DFT results

| formula | space group | theory | calculated bandgap energy [eV] |
|---|---|---|---|
| WNb₂ | C2/m | PBEsol+DMFT | 0.00 |
| thortveitite-type In₂Si₂O₇ | - | vdW-DF-cx | 2.59 |